Q: What does PBEsol give for V4CN3 (#221) (-3.6% uniaxial strain along [001], other dimensions held) (remark: doubtful)?
A: The E_strain is 30.04 meV/atom.

Task: estimate the PBE result for Cu3TeS3Cl (#160) (-0.8% biaxial strain in the (10-10) plane).
Answer: E_strain 0.890 meV/atom and average in-plane stress (tensile positive) -0.754 GPa

Task: estimate the PET-OMAD-S (machine-learned potential) result for Sn3PtS8 (#166) (+1.6% biaxial strain in the (0001) plane).
Answer: E_strain 2.727 meV/atom and average in-plane stress (tensile positive) 1.193 GPa

Task: estimate the PBE+D3(BJ) result for TiSnS4 (#164) (+2.4% biaxial strain in the (0001) plane).
Answer: E_strain 10.93 meV/atom and average in-plane stress (tensile positive) 3.551 GPa

Q: What does CHGNet 0.3.0+D3(BJ) (machine-learned potential) give for perovskite BaZrS3 (Pnma) (-1.5% biaxial strain in the (010) plane)?
A: The E_strain is 3.135 meV/atom and the average in-plane stress (tensile positive) is -1.405 GPa.

Task: estimate the r2SCAN result for strontium aluminum tantalate (#123) (+1% biaxial strain in the (001) plane).
Answer: E_strain 2.862 meV/atom and average in-plane stress (tensile positive) 3.933 GPa

Task: estimate the LAK result for Pb3HfZr2O9 (#156) (+1.5% biaxial strain in the (0001) plane).
Answer: E_strain 5.479 meV/atom and average in-plane stress (tensile positive) 4.135 GPa

Q: What does MACE-MPA-0 (machine-learned potential) give for CuInSn2O6 (#25) (+1.2% uniaxial strain along [001])?
A: The E_strain is 0.578 meV/atom and the σ_uniaxial (tensile > 0) is 1.082 GPa.

Q: What does rigid-ion Morse (force field) give for BST50 (#107) (-2% uniaxial strain along [100]) (remark: doubtful)?
A: The E_strain is 3.940 meV/atom and the σ_uniaxial (tensile > 0) is -5.146 GPa.

Task: estimate the PET-OMat-S (machine-learned potential) result for AlGaZnO4 (#160) (+3% uniaxial strain along [11-20], other dimensions held).
Answer: E_strain 7.420 meV/atom and σ_uniaxial (tensile > 0) 7.220 GPa

Q: What does PBE give for Cd2Hg2SeTe3 (#8) (+2.25% shear strain between [100] and [010])?
A: The E_strain is 0.592 meV/atom and the τ is 0.244 GPa.

Task: estimate the BLYP result for Sn2GeSiO8 (#47) (+3% shear strain between [010] and [100]).
Answer: E_strain 3.338 meV/atom and τ 3.097 GPa

Task: estimate the PBE result for Cu6SnSb (Pmm2) (+3% uniaxial strain along [001]) (remark: doubtful).
Answer: E_strain 2.945 meV/atom

Task: estimate the WC result for BeO (F-43m) (+1.6% biaxial strain in the (111) plane).
Answer: E_strain 5.685 meV/atom and average in-plane stress (tensile positive) 8.198 GPa

Task: estimate the CHGNet 0.3.0 (machine-learned potential) result for SnGe (Fmmm) (+1.2% shear strain between [100] and [010]) (remark: doubtful: it relaxed to a cell whose proportions differ from the given one's by over 8%).
Answer: E_strain -1.873 meV/atom and τ -0.140 GPa

Task: estimate the r2SCAN result for 4H-silicon carbide (-0.5% uniaxial strain along [0001]).
Answer: E_strain 0.478 meV/atom and σ_uniaxial (tensile > 0) -2.878 GPa

Task: estimate the MACE-MPA-0 (machine-learned potential) result for MgAu2Al (P63/mmc) (-3% uniaxial strain along [0001]).
Answer: E_strain 5.577 meV/atom and σ_uniaxial (tensile > 0) -3.509 GPa

Task: estimate the PBEsol result for YGa2AlN4 (#6) (-1.6% uniaxial strain along [100]).
Answer: E_strain 1.810 meV/atom and σ_uniaxial (tensile > 0) -2.769 GPa

Q: What does LDA give for GaAlAsBi (#24) (-1% biaxial strain in the (001) plane)?
A: The E_strain is 1.514 meV/atom and the average in-plane stress (tensile positive) is -0.943 GPa.

Task: estimate the LDA result for PbSnSSe (#25) (-3% uniaxial strain along [001]).
Answer: E_strain 3.619 meV/atom and σ_uniaxial (tensile > 0) -1.554 GPa

Task: estimate the CHGNet 0.3.0+D3(BJ) (machine-learned potential) result for Al4Te2SeS (#156) (-3% biaxial strain in the (0001) plane).
Answer: E_strain 8.933 meV/atom and average in-plane stress (tensile positive) -1.950 GPa

Task: estimate the GFN1-xTB (tight binding) result for Co3NiSi8 (#166) (+2% biaxial strain in the (10-10) plane).
Answer: E_strain 5.992 meV/atom and average in-plane stress (tensile positive) 3.190 GPa

Q: What does rigid-ion Morse (force field) give for titanium orthosilicate (#3) (+2% biaxial strain in the (010) plane)?
A: The E_strain is 2.564 meV/atom and the average in-plane stress (tensile positive) is 1.349 GPa.

Task: estimate the PBE+D3(BJ) result for HfZrTi2S8 (#156) (+3% biaxial strain in the (0001) plane).
Answer: E_strain 16.52 meV/atom and average in-plane stress (tensile positive) 4.513 GPa